First-principles data

At the r²SCAN level, HfZnGaAl [Pmmm] shows an ε_1 at 633 nm of 12 and a dielectric loss factor ε″ at 633 nm wavelength of 20. According to r²SCAN, CrCoAs [P-62m] has an ε_1 at 633 nm of 12 and a dielectric loss factor ε″ at 633 nm wavelength of 21. According to r²SCAN, Ti₇TaN₈ [Fm-3m] has an ε_1 at 633 nm of -12 and a dielectric loss factor ε″ at 633 nm wavelength of 2.5. According to r²SCAN, YPd3Pt2 [R-3m] has an ε_1 at 633 nm of -6.5 and a dielectric loss factor ε″ at 633 nm wavelength of 14.